Simulation summary

At the r²SCAN with HSE06's shift level, amorphous Al68Ta27Hf5 oxide (remark: a learned potential made the glass) shows a calculated Tauc gap of 5.11 eV and a refractive index at 633 nm of 1.830.

According to r²SCAN with HSE06's shift, titanium tellurium oxide glass (Ti₀.₇₃Te₀.₂₇O₂) (remark: a learned potential made the glass) has a calculated Tauc gap of 3.61 eV and a refractive index at 633 nm of 2.330.

At the r²SCAN with HSE06's shift level, Si-Zr-O-N glass (cation ratio Si:Zr = 76:24, N/(N+O) = 0.25) (remark: a learned potential made the glass) shows a calculated Tauc gap of 4.25 eV and a refractive index at 633 nm of 1.789.

According to r²SCAN with HSE06's shift, amorphous Si36As22Ga9Se33 (remark: a learned potential made the glass; this method failed a lab check: Tauc gap, between like materials) has a calculated Tauc gap of 1.53 eV.

According to r²SCAN with HSE06's shift, amorphous Zr50Hf27La23 oxide (remark: a learned potential made the glass) has a calculated Tauc gap of 5.27 eV and a refractive index at 633 nm of 2.124.

At the r²SCAN with HSE06's shift level, amorphous Ba38B31Si31 oxide (remark: a learned potential made the glass) shows a calculated Tauc gap of 6.17 eV and a refractive index at 633 nm of 1.643.

At the r²SCAN with HSE06's shift level, hafnium titanium oxide glass (Hf₀.₆Ti₀.₄O₂) (remark: a learned potential made the glass) shows a calculated Tauc gap of 4.30 eV and a refractive index at 633 nm of 2.201.

At the r²SCAN with HSE06's shift level, AlBZrSiOx glass (Al:B:Zr:Si = 43:29:19:9) (remark: a learned potential made the glass) shows a calculated Tauc gap of 5.65 eV and a refractive index at 633 nm of 1.713.

At the r²SCAN with HSE06's shift level, Ge–As–Se–S glass (36 at.% Ge, 6 at.% As, 49 at.% Se and 9 at.% S) (remark: a learned potential made the glass; this method failed a lab check: Tauc gap, between like materials) shows a calculated Tauc gap of 1.41 eV.

At the r²SCAN with HSE06's shift level, zirconium titanium oxide glass (Zr₀.₅₁Ti₀.₄₉O₂) (remark: a learned potential made the glass) shows a calculated Tauc gap of 4.21 eV and a refractive index at 633 nm of 2.292.

At the r²SCAN with HSE06's shift level, Si-Al-O-N glass (cation ratio Si:Al = 70:30, N/(N+O) = 0.47) (remark: a learned potential made the glass) shows a calculated Tauc gap of 5.18 eV and a refractive index at 633 nm of 1.769.

At the r²SCAN with HSE06's shift level, SiBPOx glass (Si:B:P = 50:25:25) (remark: a learned potential made the glass) shows a calculated Tauc gap of 7.73 eV and a refractive index at 633 nm of 1.473.

According to r²SCAN with HSE06's shift, LaTaZrTeOx glass (La:Ta:Zr:Te = 59:31:5:5) (remark: a learned potential made the glass) has a calculated Tauc gap of 4.90 eV and a refractive index at 633 nm of 2.073.

At the r²SCAN with HSE06's shift level, ZnSiWOx glass (Zn:Si:W = 55:25:20) (remark: a learned potential made the glass) shows a calculated Tauc gap of 4.19 eV and a refractive index at 633 nm of 1.811.

According to r²SCAN with HSE06's shift, AlSiOx glass (Al:Si = 60:40) (remark: a learned potential made the glass) has a calculated Tauc gap of 6.11 eV and a refractive index at 633 nm of 1.578.

At the r²SCAN with HSE06's shift level, Sb–Te glass (28 at.% Sb and 72 at.% Te) (remark: a learned potential made the glass; this method failed a lab check: Tauc gap, between like materials) shows a calculated Tauc gap of 0.582 eV.

According to r²SCAN with HSE06's shift, Sn–As–Te glass (7 at.% Sn, 50 at.% As and 43 at.% Te) (remark: a learned potential made the glass; this method failed a lab check: Tauc gap, between like materials) has a calculated Tauc gap of 0.568 eV.

According to r²SCAN with HSE06's shift, SiYBOx glass (Si:Y:B = 45:35:20) (remark: a learned potential made the glass) has a calculated Tauc gap of 6.49 eV and a refractive index at 633 nm of 1.704.

At the r²SCAN with HSE06's shift level, amorphous Zn44Ga27W20Si9 oxide (remark: a learned potential made the glass) shows a calculated Tauc gap of 4.09 eV and a refractive index at 633 nm of 1.895.

According to r²SCAN with HSE06's shift, ZnGeWSiOx glass (Zn:Ge:W:Si = 50:22:17:11) (remark: a learned potential made the glass) has a calculated Tauc gap of 4.14 eV and a refractive index at 633 nm of 1.890.

At the r²SCAN with HSE06's shift level, amorphous La50Ta24Hf21Pb5 oxide (remark: a learned potential made the glass) shows a calculated Tauc gap of 4.79 eV and a refractive index at 633 nm of 2.090.

At the r²SCAN with HSE06's shift level, amorphous Ti51Te49 oxide (remark: a learned potential made the glass) shows a calculated Tauc gap of 3.67 eV and a refractive index at 633 nm of 2.284.

According to r²SCAN with HSE06's shift, Ge–As–Te–Se glass (40 at.% Ge, 25 at.% As, 5 at.% Te and 30 at.% Se) (remark: a learned potential made the glass; this method failed a lab check: Tauc gap, between like materials) has a calculated Tauc gap of 0.613 eV.

According to r²SCAN with HSE06's shift, amorphous Si63Mg37 oxynitride with 30% N (remark: a learned potential made the glass) has a calculated Tauc gap of 5.33 eV and a refractive index at 633 nm of 1.704.

At the r²SCAN with HSE06's shift level, B-Si-Al-O-N glass (cation ratio B:Si:Al = 50:39:11, N/(N+O) = 0.34) (remark: a learned potential made the glass) shows a calculated Tauc gap of 5.54 eV and a refractive index at 633 nm of 1.643.

According to r²SCAN with HSE06's shift, Ge–P–Te–S glass (5 at.% Ge, 15 at.% P, 45 at.% Te and 35 at.% S) (remark: a learned potential made the glass; this method failed a lab check: Tauc gap, between like materials) has a calculated Tauc gap of 0.956 eV.

According to r²SCAN with HSE06's shift, Si–As–Se glass (11 at.% Si, 6 at.% As and 83 at.% Se) (remark: a learned potential made the glass; this method failed a lab check: Tauc gap, between like materials) has a calculated Tauc gap of 1.81 eV.

According to r²SCAN with HSE06's shift, HfLuZrTaOx glass (Hf:Lu:Zr:Ta = 40:30:16:14) (remark: a learned potential made the glass) has a calculated Tauc gap of 5.10 eV and a refractive index at 633 nm of 2.073.

At the r²SCAN with HSE06's shift level, amorphous Zn56Si24W20 oxide (remark: a learned potential made the glass) shows a calculated Tauc gap of 4.41 eV and a refractive index at 633 nm of 1.784.

At the r²SCAN with HSE06's shift level, Si-Mg-O-N glass (cation ratio Si:Mg = 86:14, N/(N+O) = 0.25) (remark: a learned potential made the glass) shows a calculated Tauc gap of 5.77 eV and a refractive index at 633 nm of 1.647.

According to r²SCAN with HSE06's shift, Si-O-N glass (N/(N+O) = 0.65) (remark: a learned potential made the glass) has a calculated Tauc gap of 5.15 eV and a refractive index at 633 nm of 1.840.

At the r²SCAN with HSE06's shift level, LaHfBiOx glass (La:Hf:Bi = 50:28:22) (remark: a learned potential made the glass) shows a calculated Tauc gap of 3.82 eV and a refractive index at 633 nm of 2.155.